{"compound": "tetragonal In6P5As", "space_group": "P-4m2, No. 115", "method": "r2SCAN", "calculated density [g/cm³]": 4.853, "mean nearest-neighbour distance [Å]": 2.567, "unit-cell parameter a [Å]": 4.202, "unit-cell parameter c [Å]": 17.80, "⟨d⟩ from the In site to its 4 NNs [Å]": 2.572}